Calculated properties

DFT-r2SCAN gives a-InGaZnO (In:Ga:Zn = 3:1:1) with one O atom replaced by N (charge -1, as a nitride ion, with N bonded to Ga at 1.84 Å, Ga at 1.85 Å, In at 2.14 Å) (remark: a learned potential made the glass; in a larger cell the conduction band may take its electrons) a highest harmonic wavenumber of the defect's atoms, with the host held of 748 cm-1 and a Bader charge of that N of -1.56 e.
DFT-r2SCAN predicts that an In atom (bonded to 6 O; 2.75 Å from the defect) at interstitial H (charge +1; as a hydroxyl; nearest metals In at 2.5 Å, In at 2.6 Å, Ga at 2.6 Å, In at 2.6 Å and In at 2.7 Å) in a-InGaO (In:Ga = 2:1) (remark: not checked against measurements; a learned potential made the glass; without the cell's charged background, about 0.2 eV higher per unit of positive charge; with the core hole its sign may differ) has an initial-state In 1s binding-energy shift (relative to its element's mean in the defect-free film) of -0.45 eV and an initial-state In 1s binding-energy shift (relative to the same atom without the defect) of 0.13 eV.
ωB97M-V/SMD//B3LYP-D4 with no outer waters predicts that aqueous [Au(SO4)(H2O)]⁻ (linear, singlet, ligand bound by 1 sulfuryl O; ligand, in any protonation state: sulfate) has an intrinsic atomic orbital charge on Au of 0.55 e, an intrinsic atomic orbital charge on the SO4 ligand of -1.73 e, an intrinsic atomic orbital charge on the water ligand of 0.18 e and an intrinsic atomic orbital charge on the most positive H of 0.453 e.
PBE0-D3(BJ)//ωB97X-D3(BJ) gives neutral loss of CO on electron ionization of gaseous MoH(CO) (products: MoH⁺ + CO + 2 e⁻) (remark: not checked against measurements) a thermochemical threshold energy at 0 K of 8.70 eV.
PBE0-D3(BJ) predicts that the gas-phase reaction Sb(NHtBu)3 → Sb(NH2)(NHtBu)2 + Me2C=CH2 (remark: not checked against measurements) has a reaction enthalpy at 298 K of 66.8 kJ/mol and a reaction entropy at 298 K and 1 bar of 193 J/(mol K).
harmonic transition-state theory on optB88-vdW//rev-vdW-DF2 predicts that *SiClN(CH3)2 → *SiN(CH3)2 + *Cl on NiSi2(111) (Si-terminated) (remark: the same calculation in rev-vdW-DF2 missed its lab check on barriers) has a log10 of the forward rate constant in s⁻¹ (200 °C) of 9.0, a log10 of the forward rate constant in s⁻¹ (300 °C) of 9.9, a log10 of the forward rate constant in s⁻¹ (400 °C) of 10.6 and a log10 of the backward rate constant in s⁻¹ (300 °C, per site at unit coverages) of 7.7.
optB88-vdW//r2SCAN+rVV10 predicts that the reaction MoCl5 → MoCl4* + Cl* on bare W(110) slab (1.13 nm² supercell) (remark: r2SCAN+rVV10 missed its lab check on barriers; a lower, reacted state exists) has an activation barrier (from the adsorbed state) of 0.05 eV.
r2SCAN-D4//ωB97X-D3(BJ) predicts that the gas-phase dissociation InF3(OMe2) → InF3 + Me2O (remark: not checked against measurements) has a bond dissociation energy at 0 K of 1.19 eV.
rev-vdW-DF2 predicts that cobalt interstitial embedded in the layer of an unsupported 2H-MoTe2 monolayer (remark: such values missed their lab check) has a transition level above valence band (+2/+1) of -0.69 eV, a transition level below conduction band (+2/+1) of 1.80 eV, a transition level relative to the vacuum level (+2/+1) of -5.77 eV, a transition level above valence band (+1/0) of 0.04 eV, a transition level below conduction band (+1/0) of 1.06 eV and a transition level relative to the vacuum level (+1/0) of -5.04 eV.
PBEsol on HSE06 geometries predicts that Al_Si–Ga_Si in diamond cubic Si (space group Fd-3m, cubic) (charge -1, spin 1/2, about C3v symmetry, nucleus: Si with 4 Si at 2.35 to 2.36 Å, 3.71 Å from the atom with the most spin, mean of 3 alike) has a net spin on the atom (in its Voronoi cell) of 0.031 electrons.
rev-vdW-DF2 gives breakdown of Al(CH3)3I already adsorbed on Al-terminated θ-CuAl2(001) into co-products Al(CH3)2I* and CH3* a Al-C distance in the transition state (breaking bond) of 3.51 Å, a magnitude of the transition state's imaginary frequency (rigid slab) of 45 cm-1, a net Bader charge on the adsorbate in the transition state of -0.80 e and a zero-point correction to the forward barrier of -0.01 eV.
r2SCAN with HSE06 band edges predicts that the point defect Be_Ge in ordered Ge0.25Si0.75 (space group P-4m2, tetragonal) (ordered alloy, at the chemical-potential limit that minimizes the defect formation energy, μ_Be = 0 eV and μ_Ge = 0 eV referenced to the elements) (remark: not checked against measurements) has a formation energy with Fermi level at valence band top (charge -2) of 2.80 eV and a formation energy with Fermi level in mid gap of 1.88 eV.